crystal  space group  case  functional  result
Ca2Pt3CuGa4  No. 115  neutral Ga vacancy defect (site 1 of 3), supercell of 30 atoms  HSE06  density of states within about 0.4 eV of the Fermi level 0.390 states/eV per atom
MgHf2O5(001)  No. 63  5.2 Å thick film  HSE06@PBE  electron affinity 1.86 eV